Calculations on the reaction [C2H5S2]* + HfCl4 → Cl* + [C2H5S2]HfCl3 at a full inhibitor layer of 1,2-ethanedithiol (bound by ethanedithiol + OH* → C2H5S2* + H2O; 3.3 per nm²) on amorphous HfO2 surface with an OH density of 6.7 nm⁻² (1.19 nm² cell, gas at 10 Pa) with transition-state theory on r²SCAN+rVV10 (remark: not checked against measurements; an unconfirmed saddle; one patch of a glass that a learned potential made; the separated products may be too high; with estimated vibrations) yield a base-10 logarithm of the per-site net rate in s⁻¹ at 150 °C, assuming no competing reactions of 4.1, a base-10 logarithm of the per-site net rate in s⁻¹ at 250 °C, assuming no competing reactions of 3.9 and a base-10 logarithm of the per-site net rate in s⁻¹ at 350 °C, assuming no competing reactions of 3.3.